First-principles data

According to DFT (r2SCAN), a Zn atom (bonded to 5 O; to 4 O without the defect; 2.38 Å from the defect) at an O vacancy holding two H (charge +2; as one H on metal and a hydroxyl; the missing O was bonded to 2 In, 1 Ga and 1 Zn; nearest metals Zn at 2.0 Å, Ga at 2.1 Å, In at 2.6 Å, In at 2.7 Å and Ga at 3.3 Å) in InGaZnO₄ (amorphous, low density, 4.75 g/cm³) (remark: not checked against measurements; a learned potential made the glass; without the cell's charged background, about 0.2 eV higher per unit of positive charge; with the core hole its sign may differ) has a Zn 1s XPS binding energy shift (initial-state approximation) referenced to the mean of all Zn sites in the defect-free film of 0.02 eV and a Zn 1s BE shift (initial state only, same atom, defective minus pristine) of -0.04 eV.